DFT results

Compound  System  Theory  Remark  Result
Hf(NH2)F3(a) → HfF3(a) + NH2(a), HfN(100), Hf/N termination  -  optB88-vdW//rev-vdW-DF2  the same calculation in rev-vdW-DF2 missed its lab check  intrinsic activation energy of the surface step, from the adsorbed reactant 1.14 eV
Si3H8* → SiH3SiHSiH3* + H* on a CoSi(100) slab (Co/Si-terminated) with a preadsorbed Cp coverage of 1.9 nm⁻²  1.56 nm² cell  rev-vdW-DF2  this method missed its lab check on clean surfaces' barriers; an adsorbate has partly split; an adsorbed state may be short-lived; it may split as it lands  intrinsic activation energy of the surface step, from the adsorbed reactant 0.32 eV
the reaction SiH4* → SiH3* + H* on Ni/Si-terminated NiSi(111) precovered with 0.6 iPr-dad per nm²  1.54 nm² cell, iPr-dad: 1,4-diisopropyl-1,4-diazabutadiene  r²SCAN+rVV10//rev-vdW-DF2  the same calculation in rev-vdW-DF2 missed its lab check on clean surfaces' barriers; the top lies below the separated reactants or products  intrinsic activation energy of the surface step, from the adsorbed reactant -0.01 eV; reverse barrier height, Eb,rev, from products at infinite separation on the surface 1.47 eV; saddle-point energy with respect to the gaseous reactant -0.30 eV
reaction NiCp(NO)* → Ni(Cp)* + NO* on Si-terminated NiSi2(111) precovered with 15.6 Ni per nm²  1.15 nm² cell  rev-vdW-DF2  this method missed its lab check on clean surfaces' barriers  intrinsic activation energy of the surface step, from the adsorbed reactant 0.95 eV; saddle-point energy with respect to the gaseous reactant -1.63 eV
cleavage of AlCl3* into AlCl2* and Cl* on NiAl(110) with Al/Ni termination and 3.0 preadsorbed EtCp per nm²  1.64 nm² cell  RPBE//rev-vdW-DF2  -  intrinsic activation energy of the surface step, from the adsorbed reactant 0.37 eV
CHCCCHCO(ads) → CHCCCH(ads) + CO(ads) on Ir(100)  -  r²SCAN+rVV10//rev-vdW-DF2  the same calculation in rev-vdW-DF2 missed its lab check  intrinsic activation energy of the surface step, from the adsorbed reactant 0.33 eV
CH2CCHN* → CH2CCN* + H* step on the (101) face of Al/Cu-terminated θ-CuAl2  -  r²SCAN+rVV10//rev-vdW-DF2  the same calculation in rev-vdW-DF2 missed its lab check; the surface itself rearranges  intrinsic activation energy of the surface step, from the adsorbed reactant 1.46 eV
reaction SiH3CH3* → CH3* + SiH3* on Si-terminated IrSi(011) (axes b < a < c) precovered with 7.6 Si per nm²  1.57 nm² cell  optB88-vdW//rev-vdW-DF2  the same calculation in rev-vdW-DF2 missed its lab check on clean surfaces' barriers; the surface itself rearranges  intrinsic activation energy of the surface step, from the adsorbed reactant 1.60 eV; reverse barrier height, Eb,rev, from products at infinite separation on the surface 2.45 eV; saddle-point energy with respect to the gaseous reactant 1.15 eV
the reaction Mo(N(CH3)2)4* → Mo(N(CH3)2)3* + N(CH3)2* on Si-terminated tetragonal MoSi2(112) precovered with 4.8 H per nm²  1.65 nm² cell  r²SCAN+rVV10//rev-vdW-DF2  the same calculation in rev-vdW-DF2 missed its lab check on clean surfaces' barriers; the saddle has no imaginary mode on a rigid slab; the surface itself rearranges  intrinsic activation energy of the surface step, from the adsorbed reactant 0.59 eV
reaction Ru(cymene)(tmm)* → Ru(tmm)* + cymene* on Ru(0001) precovered with 1.9 tmm per nm²  1.59 nm² cell, cymene: p-cymene, tmm: trimethylenemethane  rev-vdW-DF2  this method missed its lab check on clean surfaces' barriers; DFT didn't follow the whole path  intrinsic activation energy of the surface step, from the adsorbed reactant 1.44 eV; saddle-point energy with respect to the gaseous reactant 0.45 eV
reaction Ti(CH3CH(CH3)O)4* → Ti(CH3CH(CH3)O)3(CH3C(CH3)O)* + H* on Si-terminated C54-TiSi2(111) precovered with 7.7 Cl per nm²  1.82 nm² cell  optB88-vdW//rev-vdW-DF2  the same calculation in rev-vdW-DF2 missed its lab check on clean surfaces' barriers; the surface itself rearranges; an adsorbed state may be short-lived; the layer rearranges into a higher form than its reference, and a lower one may exist; may include a further rebuilding of the surface  intrinsic activation energy of the surface step, from the adsorbed reactant 1.38 eV
MoOF4* → MoF4* + O* on Mo(110) precovered with 14.3 Zn/nm²  1.12 nm² cell  optB88-vdW//rev-vdW-DF2  the same calculation in rev-vdW-DF2 missed its lab check on clean surfaces' barriers; DFT didn't follow the whole path  intrinsic activation energy of the surface step, from the adsorbed reactant 1.65 eV; saddle-point energy with respect to the gaseous reactant 0.25 eV